Simulation summary

According to r²SCAN, MgBe2N2 (P-3m1) has a lattice thermal conductivity along the most conductive direction at 300 K (BTE, r2SCAN) of 47.03 W/mK.
According to r²SCAN, In3AlAs4 (P-43m) has a lattice thermal conductivity along the most conductive direction at 300 K (BTE, r2SCAN) of 17.45 W/mK.
According to r2SCAN with independent particles and HSE06's gap, where absorption reaches 1 per μm, CuNbO₃ (C2/m) (gap: HSE06, wavelength: 589, thickness: 500) (remark: by direct transitions alone, 0.06 eV above the indirect gap) has a photon energy at which the absorption coefficient reaches 1 μm⁻¹ of 2.43 eV.
According to r²SCAN, Ca₂Pt₂Ag (Immm) has a bulk elastic modulus of 86 GPa.
At the linear response in r2SCAN level, ScZr₄N₄ (C2/m) (spin-orbit: if heavy) shows a total EPC strength of 0.64.
According to HSE06+D3, Tl₃SbBr₆ (P2₁/c) has a calculated energy gap of 2.35 eV.
According to r2SCAN+rVV10, Si5O(PO4)6 (R-3) has a net magnetization of 0.00 μB per atom.
At the r2SCAN+rVV10 level, SrPd6Sn4 (P-6m2) shows a density of 9.37 g/cc, a ΔE vs. competing phases of 10 meV atom⁻¹, a cohesive energy per atom of 4.50 eV/atom and a density of states at the Fermi energy of 0.34 per eV per atom.
At the B3LYP level, MgBeGe₂As₄ (I-4) shows a net magnetization of 0.00 μB per atom.
According to r2SCAN+rVV10, BaSeO3 (P21/m) has a bulk elastic modulus of 55 GPa.
At the r²SCAN level, Ti3MoAl2 (P-3m1) shows a minimum plasma energy ħω_p over all directions of 1.59 eV, a largest plasma energy ħω_p along any direction of 1.63 eV, a plasma frequency for light polarized along a of 1.63 eV, a Drude plasma frequency for E ∥ b of 1.63 eV, a ħω_p,c of 1.59 eV and a root-mean-square band velocity at EF of 2.10 10⁵ m/s.
According to r²SCAN, LaMg₄Pd (Cmcm) has an average volume per atom of 24.0 Å³/atom.
According to r²SCAN, the (111) Ta₅B₆ surface (Cmmm) has an electron work function of 4.33 eV.
At the r²SCAN level, Ag₃Au₂ (P-1) shows a formation enthalpy of -0.07 eV/atom.
At the G0W0@r2SCAN level, YPt2B2C (I4/mmm) shows an inelastic lifetime τ of 2 eV electrons in the G0W0 approximation of 6.9 fs, a G₀W₀ IMFP for 2 eV electrons of 4.2 nm, a G₀W₀ IMFP for 5 eV electrons of 1.2 nm, a G0W0 hole lifetime at 2 eV of 12.0 fs and a G0W0 hole inelastic mean free path at 2 eV of 5.9 nm.
According to r²SCAN, Nb2Rh (P42/mnm) has a fraction of the positive contribution to thermal expansion canceled by modes with negative Grüneisen parameters at 300 K (r2SCAN) of 0.00 %, a fully quasi-harmonic mean linear thermal expansivity at T = 300 K computed with r2SCAN of 7.4 ppm/°C and a thermal mismatch stress per kelvin on silicon (r2SCAN thermal expansion) of 1.55 MPa/K.
At the r²SCAN level, La₄ZrN₅ (C2/m) shows a bulk elastic modulus of 130 GPa.
According to Boltzmann transport at a constant relaxation time (r2SCAN's bands fitted to HSE06's, with spin-orbit coupling), SiTeS (P2₁/c) (temperature: 600, bands: hse06, doping: 19) has a Seebeck coefficient at 600 K and an electron concentration of 10¹⁹ cm⁻³ in the constant relaxation time approximation of -465 uV/K, an electron conductivity effective mass at 600 K and a carrier concentration of 10¹⁹ cm⁻³ of 0.76 m₀, an n-type complexity factor Nv*K* at 600 K and n = 10¹⁹ cm⁻³ of 3.9, a (S²σ)_max for electron doping (CRTA, τ = 10 fs, T = 600 K) of 34.4 μW/(cm K²), a best-axis power factor S²σ at optimal electron doping at 600 K for a relaxation time of 10 fs of 51.0 μW/(cm K²) and a ratio of the maximum n-type power factor along the best axis to the worst-axis power factor at the same carrier concentration and 600 K of 6.3.
According to HSE, Mn3Fe3(PO4)4 (P-1) has a calculated energy gap of 3.62 eV.
According to r²SCAN, Nb₂B (I4/mcm) has an average volume per atom of 13.7 Å³/atom.
At the r²SCAN level, Sr2Pb3O8 (P63mc) shows a net magnetization of 0.00 μB per atom.
According to r²SCAN, Mg₂HfZr₂ (I4/mmm) has a net magnetization of 0.00 μB per atom.
At the linear response in r2SCAN level, ZrPt₆Ga (P4/mmm) shows a total EPC strength of 0.29.
According to r²SCAN, Mn4Co3 (I4/mmm) has a bulk elastic modulus of 162 GPa.
At the HSE level, cubic diamond (carbon) shows a calculated energy gap of 5.30 eV. When it is measured, the band gap is 5.5 eV (diamond, bulk).
According to r²SCAN, MgBe2Se3 (Cc) has a lattice thermal conductivity along the most conductive direction at 300 K (BTE, r2SCAN) of 20.03 W/mK.
At the r2SCAN+U level, In₃VO₆ (Ibca) shows a formation enthalpy of -2.05 eV/atom.
At the anisotropic Eliashberg theory in r2SCAN level, Sc₃SnN₂ (P6₃/mmc) shows a superconducting transition temperature from anisotropic Eliashberg theory with the r2SCAN functional of 0.0 K.
At the r²SCAN level, Tc₂N (P6₃/mmc) shows a G of 181 GPa and a Young modulus of 466 GPa.
At the r²SCAN level, the (10-10) Hf₂RuAl₃ surface (P6₃/mmc) shows an electron work function of 3.78 eV.
According to r²SCAN, Sr₂Zr₇O₁₆ (R-3) (temperature: 300) has a c-axis lattice thermal conductivity at 300 K from the Boltzmann transport equation with r2SCAN of 6.69 W/mK.
At the HSE level, CaLaMnNbO₆ (Pc) shows a calculated smallest direct gap of 3.30 eV.